Computed values

diamond (C), pair made of a substitutional nitrogen atom and a substitutional oxygen atom, C3v-symmetric defect, net charge +1 by PBEsol at r²SCAN's lattice => mean separation of the defect's nitrogen atom from 3 neighbouring carbon atoms 1.455 Å, mean separation of the defect's oxygen atom from 3 neighbouring carbon atoms 1.512 Å